RPBE//rev-vdW-DF2 gives the reaction CoCp(CO)2* → Co(cyclo[CCHCHCHCH])(CO)2* + H* on Si-terminated CoSi2(111) precovered with 8.1 Cl per nm² (supercell area of 1.49 nm²) (remark: the surface itself rearranges; the layer rearranges into a higher form than its reference, and a lower one may exist) a transition-state level on the energy profile, with the gas-phase reactant as zero of 4.01 eV.

optB88-vdW//rev-vdW-DF2 gives the surface reaction SiHCl<sub>3</sub>(ad) → SiCl<sub>3</sub>(ad) + H(ad) on the Si termination of tetragonal MoSi<sub>2</sub>(112) in the presence of preadsorbed Si (16.9 atoms per nm²) (supercell area of 1.24 nm²) (remark: the same calculation in rev-vdW-DF2 missed its lab check on clean surfaces' barriers; the layer has a lower arrangement that the search missed; the surface itself rearranges; counts from the reactant's rearranged layer) a transition-state level on the energy profile, with the gas-phase reactant as zero of -0.18 eV and a transition-state destabilization relative to the clean surface, both energies referenced to the gas (positive = less stable) of -0.23 eV.

RPBE//rev-vdW-DF2 predicts that the reaction SiCl2I2* → SiClI2* + Cl* on Si-terminated ZrSi2(021) (axes c < a < b) (remark: the path may rise further; only an estimate, as no saddle converged) has a transition-state level on the energy profile, with the gas-phase reactant as zero of 0.53 eV.

rev-vdW-DF2 predicts that the reaction Ir(EtCp)(chd)* → Ir(EtCp)* + chd* on Ir(111) precovered with 7.4 O per nm² (1.61 nm² cell, chd: 1,3-cyclohexadiene) (remark: this method missed its lab check on clean surfaces' barriers; any barrier to entering the layer is left out; DFT didn't follow the whole path) has a transition-state level on the energy profile, with the gas-phase reactant as zero of 0.03 eV.

r2SCAN+rVV10//rev-vdW-DF2 gives the reaction (CH3)2NNH2* → N(CH3)2* + NH2* on Mo(110) precovered with 1.7 C6H6 per nm² (1.75 nm² cell) (remark: the same calculation in rev-vdW-DF2 missed its lab check on clean surfaces' barriers; any barrier to entering the layer is left out) a transition-state level on the energy profile, with the gas-phase reactant as zero of -1.18 eV.

rev-vdW-DF2 gives the reaction H2O* → OH* + H* on Rh(211) precovered with 1.7 hfac per nm² (1.78 nm² cell, hfac: hexafluoroacetylacetonate) (remark: this method missed its lab check on clean surfaces' barriers; the layer has a lower arrangement that the search missed; counts from the reactant's rearranged layer; the search may have missed a lower arrangement of the layer; any barrier to entering the layer is left out) a transition-state level on the energy profile, with the gas-phase reactant as zero of 0.03 eV.

r2SCAN+rVV10//rev-vdW-DF2 gives the transfer of one chlorine atom from AlCl3* to the surface, leaving AlCl2*, on I-modified Al3Sc(111) (Al/Sc-terminated, 5.2 preadsorbed I/nm²) (surface cell area 1.16 nm²) (remark: the same calculation in rev-vdW-DF2 missed its lab check on clean surfaces' barriers; the saddle has no imaginary mode on a rigid slab; the layer rearranges into a higher form than its reference, and a lower one may exist; any barrier to entering the layer is left out) a transition-state level on the energy profile, with the gas-phase reactant as zero of -0.63 eV.

rev-vdW-DF2 gives the reaction H2* → 2 H* on Si-terminated TaSi2(10-12) precovered with 9.2 Cl per nm² (1.53 nm² cell) (remark: this method missed its lab check on clean surfaces' barriers; the layer has a lower arrangement that the search missed; the surface itself rearranges; counts from the reactant's rearranged layer; the top may be too high, as its layer is in a higher form than the reactant's; may include a further rebuilding of the surface; the layer is metastable; getting through the layer probably has a higher barrier) a transition-state level on the energy profile, with the gas-phase reactant as zero of 0.40 eV.

optB88-vdW//rev-vdW-DF2 predicts that the step Al(N,N'-dimethylacetamidinate)(C<sub>2</sub>H<sub>5</sub>)<sub>2</sub>* → Al(C<sub>2</sub>H<sub>5</sub>)<sub>2</sub>* + N,N'-dimethylacetamidinate* on Al-terminated NiAl(100) (Me-amd: N,N'-dimethylacetamidinate) (remark: the same calculation in rev-vdW-DF2 missed its lab check) has a transition-state level on the energy profile, with the gas-phase reactant as zero of -2.53 eV.

rev-vdW-DF2 gives the reaction AlH(CH3)2* → Al(CH3)2* + H* on Al/Rh-terminated RhAl(110) precovered with 15.8 Rh per nm² (1.01 nm² cell) (remark: this method missed its lab check on clean surfaces' barriers; the top lies below the separated reactants or products) a transition-state level on the energy profile, with the gas-phase reactant as zero of -3.17 eV.

rev-vdW-DF2 gives Ru(tmm)(CO)<sub>3</sub>* → Ru(CO)<sub>3</sub>* + tmm* on Ru(10-15) with 11.8 H per nm² preadsorbed (1.69 nm² cell, tmm: trimethylenemethane) (remark: this method missed its lab check on clean surfaces' barriers) a transition-state level on the energy profile, with the gas-phase reactant as zero of -2.68 eV.

r2SCAN+rVV10//rev-vdW-DF2 predicts that AlH(CH<sub>3</sub>)<sub>2</sub>_ad → AlH(CH<sub>3</sub>)_ad + CH<sub>3</sub>_ad on F-precovered RuAl(100) (Al-term., 13.0 F_ad/nm²) (supercell area of 1.07 nm²) (remark: the same calculation in rev-vdW-DF2 missed its lab check on clean surfaces' barriers; the barrier may be too high, as the path starts above the reactants' lowest state; the saddle has no imaginary mode on a rigid slab; the surface itself rearranges; the layer rearranges into a higher form than its reference, and a lower one may exist; any barrier to entering the layer is left out; the saddle is mainly another motion than the bond's breaking) has a transition-state level on the energy profile, with the gas-phase reactant as zero of -0.85 eV.